Computed values

crystal  symmetry  theory  computed band gap Eg [eV]
Ge1 Pt1 Si1  P4/nmm, #129  DFT (PBEsol)  0.0